monoclinic La<sub>2</sub>RhAl<sub>4</sub>Ge<sub>2</sub> (space group C2/m) was studied in HSE06, where its DOS near E<sub>F</sub> (about ±0.4 eV) equals 0.328 states/eV per atom.
Within HISS, cubic Cr<sub>3</sub>Sn (space group Pm-3n) is found to have a V/N of 12.9 Å³/atom.
cubic WRu<sub>2</sub>Al (space group Fm-3m) was studied in PBEsol, where its calculated band-gap energy equals 0.00 eV.
Within PBEsol, a (100) film of La2Rh2Pd (about 9 Å thick (on the ordered crystal's own axes)) is found to have a DOS near E<sub>F</sub> (about ±0.2 eV) of 0.691 states/eV per atom.
The Ge<sub>Ga</sub> defect in orthorhombic GaAl<sub>3</sub>P<sub>2</sub>As<sub>2</sub> (space group Cmm2) (1-in-4 replacement) was studied in HSE06, where its calculated widest gap in the density of states around E<sub>F</sub> equals 1.531 eV and its calculated electronic gap between occupied and empty levels equals 0.000 eV.
Within HSE06+D3(BJ), the Lu<sub>W</sub> defect in 2H-WS<sub>2</sub> (space group P6<sub>3</sub>/mmc) (1-in-8 replacement) (remark: doubtful: the cell isn't fully relaxed) is found to have a substitution energy of 1.50 eV.
the tetragonal ordered SrSe<sub>0.8</sub>Te<sub>0.2</sub> (001) surface (space group I4/m) (12.6-Å-thick slab) was studied in HSEsol, where its calculated minimum direct band gap equals 2.927 eV.
Within HSE06+D3(BJ), an atomically thin sheet of monoclinic Pt<sub>4</sub>SSe<sub>4</sub>Te<sub>3</sub> (space group Pm) (2-layer-thick film) (remark: doubtful) is found to have a vacuum work function of 4.32 eV.
A neutral Hf vacancy in HfOsAs (space group P31m) (27-atom cell, from the pure elements) was studied in optB88-vdW (remark: doubtful: it includes the strain energy of another functional's geometry), where its ΔE<sub>f</sub> equals 0.52 eV.
Within BEEF-vdW, orthorhombic CdZnHg<sub>2</sub>STe<sub>3</sub> (space group Amm2) is found to have a G<sub>H</sub> of 13.60 GPa, a VRH Young's modulus of 36.23 GPa, a frequency of the highest optical mode at Γ in the computed cell of 206.6 cm⁻¹, an excess enthalpy over a mechanical mixture of Amm2 CdHg<sub>3</sub>STe<sub>3</sub> and Amm2 CdZn<sub>3</sub>STe<sub>3</sub> of 2.957 meV per atom, a Poisson's ratio (Hill) of 0.332 and a polycrystalline longitudinal sound velocity of 2.949 km s⁻¹.
tetragonal ZnGa<sub>2</sub>SiAs<sub>4</sub> (space group I-42m) was studied in LDA, where its electron effective mass equals 0.05 m0.
Within r2SCAN+rVV10, the (110) surface of Nb2Co2GaSb (space group I-42d) (4.1 Å film) is found to have a surface energy γ of 2.39 J m⁻².
A thin film exposing the (0001) face of TaAlSi (around 11 Å in thickness) was studied in MS0, where its DOS near E<sub>F</sub> (about ±0.2 eV) equals 0.480 states/eV per atom.
Within OFR2, the tetragonal NiZnAs (001) surface (space group P4/nmm) (16.6-Å-thick slab) is found to have a DOS near E<sub>F</sub> (about ±0.2 eV) of 0.541 states/eV per atom.
Within PBEsol, a neutral F vacancy in a sheet of ZrF4 (40-atom cell) is found to have a vacuum work function of 3.83 eV.
orthorhombic KAg<sub>3</sub>ZrSe<sub>2</sub>S<sub>2</sub> (space group Cmm2) was studied in MACE-MPA-0+D3(BJ) (machine-learned potential), where its frequency of the highest optical mode at Γ in the computed cell equals 378.2 cm⁻¹ and its excess enthalpy over a mechanical mixture of P-43m KAg<sub>3</sub>ZrSe<sub>4</sub> and P-43m KAg<sub>3</sub>ZrS<sub>4</sub> equals -26.29 meV per atom.
Within HSE06, a thin film exposing the (100) face of Pb<sub>2</sub>SnS<sub>3</sub> (film thickness ~8 Å, {110}-oriented with respect to the parent cubic axes, Cd in place of the outermost Pb) is found to have a calculated band-gap energy of 1.50 eV.
Within MACE-MPA-0 (machine-learned potential), the tetragonal Zr<sub>3</sub>Pd<sub>2</sub>In (110) surface (space group P4/mmm) (4.4-Å-thick slab) is found to have a surface energy γ of 1.29 J m⁻².
Within PBEsol, the Zn<sub>Ga</sub> defect (next to 1 Ga, 1 S and 2 Te) in a sheet of ordered GaTe<sub>0.5</sub>S<sub>0.5</sub> (1-in-16 replacement) (remark: doubtful) is found to have a valence band maximum below the vacuum level of 5.34 eV.
cubic Ir<sub>2</sub>ZnAl (space group Fm-3m) was studied in r2SCAN+SOC, where its formation energy from the elements equals -0.64 eV atom⁻¹.
orthorhombic NbW<sub>2</sub>Mo (space group Immm) was studied in MACE-MPA-0 (machine-learned potential) (remark: without LO-TO splitting), where its highest Γ-point phonon frequency equals 269 cm⁻¹.
Within r2SCAN+rVV10, an atomically thin sheet of rhombohedral Li<sub>2</sub>OsCl<sub>6</sub> (space group R-3) (2-layer-thick film) is found to have a cleavage energy E<sub>cl</sub> of 0.22 J m⁻².
La3Sc3As2S (space group Cm) was studied in SevenNet-l3i5 (machine-learned potential), where its V/N equals 25.3 Å³/atom.
Within HSE06, Pt substituting for Ni (next to 1 Ge, 3 Ni, 6 Ru and 4 Si) in Ru2Ni5Ge2Si2 (space group P3m1) (1 in 15) is found to have a DOS near E<sub>F</sub> (about ±0.4 eV) of 0.307 states/eV per atom.